Simulation summary

According to r2SCAN meta-GGA, the (101) surface of layered perovskite Sr2MoO4 (I4/mmm) (ending in half a plane of O over Sr) has a surface energy γ of 1.25 J/m2.
According to r2SCAN meta-GGA, a (110)-oriented surface of rocksalt HfN (Fm3̄m) (outermost layer half a layer of HfN, subsurface HfN) has a surface energy γ of 2.29 J/m2.
According to r2SCAN+U, a (001)-oriented surface of orthorhombic YCrO₃ (outermost layer O, subsurface 2 O and Y) has a surface energy γ of 1.93 J/m2.
According to r2SCAN meta-GGA, a (011̄1)-oriented surface of SrGe₂ (P3̄m1) (outermost layer Ge, subsurface Sr) has a surface energy γ of 0.60 J/m2.
At the r2SCAN meta-GGA level, a (100)-oriented surface of Sr₂AgIrO₆ (P1̄) (outermost layer O, subsurface O and O) shows a surface energy γ of 0.81 J/m2.
At the r2SCAN meta-GGA level, a (010)-oriented surface of Zn₂SiO₄-IV (outermost layer O, subsurface Zn) shows a surface energy γ of 1.14 J/m2.
According to r2SCAN+rVV10, the (100) surface of Mg2HgZn2Se5 (I-4m2) (ending in Mg2HgZn2Se5 over Mg2HgZn2Se5) has a surface energy γ of 0.53 J/m2.
At the r2SCAN+rVV10 level, a (112̄)-oriented surface of ThTe₂I₂ (C2/m) (outermost layer TeI, subsurface Th) shows a surface energy γ of 0.23 J/m2.